Compound & Symmetry & System & Functional & Remark & Net spin moment of the cell [μB] & Largest spin moment on one atom [μB] \\
\hline
NaH & Fm-3m & neutral Na vacancy, 54-atom cell & DFT-LDA & - & 0.998 & 0.027 \\
Sr3IrO6 & P21/c & Y substituting for Sr (8-fold site), 1 in 12 & r²SCAN+D3(BJ)-ATM & not the ground state & 11 & 1.317 \\